DFT results

ordered Sc0.5Al0.5N (P-4m2), at 1.5 GPa by PBEsol -> volume 12.2 Å³ per atom
ordered K1.5Na0.5N2I (Cm) by optB88-vdW -> volume 26.4 Å³ per atom